Calculated properties

Within PBE0-D3(BJ)//ωB97X-D3(BJ), the gas-phase dissociative ionization e⁻ + Ir(MeCp)(chd) → Ir(chd)⁺ + MeCp + 2 e⁻ (chd: 1,3-cyclohexadiene) (remark: not checked against measurements) is found to have a thermodynamic threshold energy at 0 K of 11.45 eV.
Within CCSD(T)//ωB97X-D3(BJ), electron-impact dissociative attachment of ZnHI gas forming ZnH and I⁻ (remark: not checked against measurements) is found to have a thermodynamic threshold energy at 0 K of 0.51 eV.
Within r2SCAN-D4//ωB97X-D3(BJ), the gas-phase ion-pair formation e⁻ + YCl2(SMe) → YCl(SMe)⁺ + Cl⁻ + e⁻ (remark: not checked against measurements) is found to have a thermodynamic threshold energy at 0 K of 7.84 eV.
the gas-phase ion-pair formation e⁻ + MoCl4(NEtMe) → MoCl4⁻ + NEtMe⁺ (rearranged) + e⁻ was studied in ωB97M-V//ωB97X-D3(BJ) (remark: not checked against measurements; far from the other functionals), where its thermodynamic threshold energy at 0 K equals 3.97 eV.
the gas-phase ion-pair formation e⁻ + GaMe2(AsH3) → GaMe(AsH3)⁺ + CH3⁻ + e⁻ was studied in r2SCAN-D4//ωB97X-D3(BJ) (remark: not checked against measurements), where its thermodynamic threshold energy at 0 K equals 8.59 eV.
Within B2GP-PLYP-D3(BJ)//ωB97X-D3(BJ), the gas-phase dissociative electron attachment e⁻ + SiMe3Cl → SiMe2Cl + CH3⁻ (remark: not checked against measurements) is found to have a thermodynamic threshold energy at 0 K of 3.91 eV.
the electron-attachment-induced fragmentation of vapor-phase SiH2(OSiH3) into SiH(OSiH3)⁻ and neutral H was studied in r2SCAN-D4//ωB97X-D3(BJ) (remark: not checked against measurements), where its thermodynamic threshold energy at 0 K equals 1.74 eV.
the appearance of Cl⁺ from gaseous CH2(SiCl3)2 under electron impact (co-products: SiCl3CH2SiCl2 + 2 e⁻) (parent molecule: bis(trichlorosilyl)methane) was studied in PBE0-D3(BJ)//ωB97X-D3(BJ) (remark: not checked against measurements), where its thermodynamic threshold energy at 0 K equals 17.63 eV.
loss of a neutral Zn atom on electron ionization of gaseous Zn(SiH3) to leave SiH3⁺ and 2 free electrons was studied in B2GP-PLYP-D3(BJ)//ωB97X-D3(BJ) (remark: not checked against measurements), where its thermodynamic threshold energy at 0 K equals 8.61 eV.
Within PBE0-D3(BJ)//ωB97X-D3(BJ), the electron-attachment-induced fragmentation of vapor-phase SnCl3(NC4H8) into SnCl2(NC4H8)⁻ and neutral Cl (ligand: pyrrolidino) (remark: not checked against measurements) is found to have a thermodynamic threshold energy at 0 K of 0.21 eV.
the gas-phase DEA channel Si(SH)4 + e⁻ → Si(SH)3⁻ + SH was studied in B2GP-PLYP-D3(BJ)//ωB97X-D3(BJ) (remark: not checked against measurements), where its thermodynamic threshold energy at 0 K equals 1.43 eV.
the gas-phase DEA channel CF3CH2OH + e⁻ → CF3CH2⁻ + OH (parent molecule: 2,2,2-trifluoroethanol) was studied in CCSD(T)//ωB97X-D3(BJ) (remark: not checked against measurements), where its thermodynamic threshold energy at 0 K equals 2.60 eV.